Calculated properties

compound; space group; system; method; remark; result
CHCNH2 adsorbate on Al/Cu-terminated η2-CuAl(001) slab (axes b < c < a); -; -; optB88-vdW//rev-vdW-DF2; the same calculation in rev-vdW-DF2 missed its lab check; "energy of adsorption (negative = exothermic) -2.73 eV; formation energy relative to CH4(g), NH3(g) and H2(g) 2.31 eV"
monoclinic HfO2; P21/c; Sn on Hf's site next to interstitial O, charge -1, spin 1/2, about C1 symmetry, nucleus: Hf with 8 O at 2.05 to 2.33 Å, 2.18 Å from the atom with the most spin; hybrid DFT (HSE06); this charge is never the stable one; "spin density integrated over the atom's Voronoi cell -0.013 electrons; atomic s spin population ρs (PAW sphere) -0.001 electrons; Np↑ − Np↓ in the atom's PAW sphere -0.001 electrons; integrated d spin density inside the atomic PAW sphere -0.012 electrons"